Calculated properties

Crystal & Space group & Method & Remark & m$_e$* [m_0] \\
\hline
HfZrS$_3$Se & Pm & WC & doubtful & 0.59 \\
MgHfGeO$_5$ & Cmc2$_1$ & GGA-PBEsol & - & 0.49 \\